Computed values

NiMo3Se8 in R-3 | PBEsol+DMFT | maximum PM-phase persistent d-shell moment: 1.422 μ_B | largest equal-time local magnetic moment of any d shell: 2.210 μ_B
W3Mo in Pm-3n | PBEsol+DMFT | maximum PM-phase persistent d-shell moment: 0.019 μ_B | largest equal-time local magnetic moment of any d shell: 1.744 μ_B | ratio of the quasiparticle effective mass to the band mass: 1.027
Na2RuI6 in R-3 | PBEsol+DMFT | maximum PM-phase persistent d-shell moment: 1.876 μ_B | largest equal-time local magnetic moment of any d shell: 2.238 μ_B
CoSi₂Al₆ in P-62m, No. 189, on the lattice of CoGa2Al6 | PBEsol+DMFT | maximum PM-phase persistent d-shell moment: 0.036 μ_B | largest equal-time local magnetic moment of any d shell: 1.312 μ_B | ratio of the quasiparticle effective mass to the band mass: 1.058
Hf₂ZrVN₂ (hafnium zirconium vanadium nitride) in Pm, No. 6, on the lattice of Hf2TiVN2 | PBEsol+DMFT | maximum PM-phase persistent d-shell moment: 0.224 μ_B | largest equal-time local magnetic moment of any d shell: 1.838 μ_B | ratio of the quasiparticle effective mass to the band mass: 1.154
TiWGe (titanium tungsten germanide) in P4/nmm, No. 129 | PBEsol+DMFT | maximum PM-phase persistent d-shell moment: 0.160 μ_B | largest equal-time local magnetic moment of any d shell: 1.639 μ_B | ratio of the quasiparticle effective mass to the band mass: 1.111
VRu2Si in Fm-3m, at 7.5 GPa | PBEsol+DMFT (remark: not the ground state) | maximum PM-phase persistent d-shell moment: 0.670 μ_B | largest equal-time local magnetic moment of any d shell: 1.895 μ_B | ratio of the quasiparticle effective mass to the band mass: 1.640
Ta₃Nb₃As₃SbP₂ in C2, No. 5 | PBEsol+DMFT | maximum PM-phase persistent d-shell moment: 0.048 μ_B | largest equal-time local magnetic moment of any d shell: 1.731 μ_B | ratio of the quasiparticle effective mass to the band mass: 1.048
La2Mn2O3Te2 in I4/mmm | PBEsol+DMFT | maximum PM-phase persistent d-shell moment: 4.771 μ_B | largest equal-time local magnetic moment of any d shell: 4.795 μ_B
BaMoN₂ (barium molybdenum nitride) in P4/nmm, No. 129 | PBEsol+DMFT | maximum PM-phase persistent d-shell moment: 0.538 μ_B | largest equal-time local magnetic moment of any d shell: 1.752 μ_B | ratio of the quasiparticle effective mass to the band mass: 1.690
Nb₂VC₃ (niobium vanadium carbide) in P-3m1, No. 164 | PBEsol+DMFT | maximum PM-phase persistent d-shell moment: 0.179 μ_B | largest equal-time local magnetic moment of any d shell: 1.761 μ_B | ratio of the quasiparticle effective mass to the band mass: 1.143
PdNiO₂ (palladium nickel oxide) in R-3m, No. 166 | PBEsol+DMFT | maximum PM-phase persistent d-shell moment: 1.068 μ_B | largest equal-time local magnetic moment of any d shell: 1.532 μ_B | ratio of the quasiparticle effective mass to the band mass: 3.082
Co₂Zn₂Ge (cobalt zinc germanide) in P-3m1, No. 164 | PBEsol+DMFT | maximum PM-phase persistent d-shell moment: 0.170 μ_B | largest equal-time local magnetic moment of any d shell: 1.351 μ_B | ratio of the quasiparticle effective mass to the band mass: 1.369
Fe6SnPb5 in Imm2 | PBEsol+DMFT | maximum PM-phase persistent d-shell moment: 1.997 μ_B | largest equal-time local magnetic moment of any d shell: 2.424 μ_B | ratio of the quasiparticle effective mass to the band mass: 5.333
Pd7Al in Fm-3m, on the lattice of Ag7Al | PBEsol+DMFT | maximum PM-phase persistent d-shell moment: 0.094 μ_B | largest equal-time local magnetic moment of any d shell: 0.712 μ_B | ratio of the quasiparticle effective mass to the band mass: 1.192
TaTi₄C₅ (tantalum titanium carbide) in I4/m, No. 87 | PBEsol+DMFT | maximum PM-phase persistent d-shell moment: 0.000 μ_B | largest equal-time local magnetic moment of any d shell: 1.490 μ_B | ratio of the quasiparticle effective mass to the band mass: 1.044
Nb₃VSe₂ (niobium vanadium selenide) in P4mm, No. 99 | PBEsol+DMFT | maximum PM-phase persistent d-shell moment: 0.187 μ_B | largest equal-time local magnetic moment of any d shell: 1.841 μ_B | ratio of the quasiparticle effective mass to the band mass: 1.158
intermetallic Ni₂In₃ in P-3m1, No. 164 | PBEsol+DMFT | maximum PM-phase persistent d-shell moment: 0.029 μ_B | largest equal-time local magnetic moment of any d shell: 0.952 μ_B | ratio of the quasiparticle effective mass to the band mass: 1.212
YScIrNi in F-43m | PBEsol+DMFT | maximum PM-phase persistent d-shell moment: 0.095 μ_B | largest equal-time local magnetic moment of any d shell: 0.996 μ_B | ratio of the quasiparticle effective mass to the band mass: 1.159
KLi₂VSe₄ (potassium lithium vanadium selenide) in I-42m, No. 121 | PBEsol+DMFT | maximum PM-phase persistent d-shell moment: 0.000 μ_B | largest equal-time local magnetic moment of any d shell: 1.715 μ_B
intermetallic Mn₃FeNi₂ in P4/mmm, No. 123 | PBEsol+DMFT | maximum PM-phase persistent d-shell moment: 3.587 μ_B | largest equal-time local magnetic moment of any d shell: 3.730 μ_B
W₃MoS₃Se₅ in P3m1, No. 156 | PBEsol+DMFT | maximum PM-phase persistent d-shell moment: 0.042 μ_B | largest equal-time local magnetic moment of any d shell: 1.749 μ_B
TiSiO₄ in I4₁/a, No. 88 | PBEsol+DMFT | maximum PM-phase persistent d-shell moment: 0.000 μ_B | largest equal-time local magnetic moment of any d shell: 1.158 μ_B
MgCu₂Zn₂O₅ (magnesium copper zinc oxide) in R3m, No. 160, on the lattice of MgCd2Zn2O5 | PBEsol+DMFT | maximum PM-phase persistent d-shell moment: 0.963 μ_B | largest equal-time local magnetic moment of any d shell: 0.984 μ_B
TiTa₂C₂ (titanium tantalum carbide) in Immm, No. 71, on the lattice of HfTa2C2 | PBEsol+DMFT | maximum PM-phase persistent d-shell moment: 0.053 μ_B | largest equal-time local magnetic moment of any d shell: 1.564 μ_B | ratio of the quasiparticle effective mass to the band mass: 1.057
TiSi₃C₄ in P3m1, No. 156 | PBEsol+DMFT | maximum PM-phase persistent d-shell moment: 0.056 μ_B | largest equal-time local magnetic moment of any d shell: 1.468 μ_B
Co₂Ni₂GeSi in P4mm, No. 99, on the lattice of Pd2Ni2GeSi | PBEsol+DMFT | maximum PM-phase persistent d-shell moment: 0.748 μ_B | largest equal-time local magnetic moment of any d shell: 1.535 μ_B | ratio of the quasiparticle effective mass to the band mass: 2.415
MoN₂ (molybdenum nitride) in P-6m2, No. 187, at 2.5 GPa | PBEsol+DMFT | maximum PM-phase persistent d-shell moment: 0.000 μ_B | largest equal-time local magnetic moment of any d shell: 1.663 μ_B
MnO (manganese oxide) in Cmc2₁, No. 36, -2% biaxial strain in the (001) plane | PBEsol+DMFT | maximum PM-phase persistent d-shell moment: 4.809 μ_B | largest equal-time local magnetic moment of any d shell: 4.828 μ_B
VSnPtSe6 in Cm | PBEsol+DMFT | maximum PM-phase persistent d-shell moment: 1.488 μ_B | largest equal-time local magnetic moment of any d shell: 2.163 μ_B | ratio of the quasiparticle effective mass to the band mass: 2.349
Ni3In2Se2 in R-3m | PBEsol+DMFT | maximum PM-phase persistent d-shell moment: 0.078 μ_B | largest equal-time local magnetic moment of any d shell: 0.980 μ_B | ratio of the quasiparticle effective mass to the band mass: 1.306
Ca₂Co₄B₄ON in Cmmm, No. 65, +2.4% uniaxial strain along [100] | PBEsol+DMFT | maximum PM-phase persistent d-shell moment: 0.185 μ_B | largest equal-time local magnetic moment of any d shell: 1.407 μ_B | ratio of the quasiparticle effective mass to the band mass: 1.447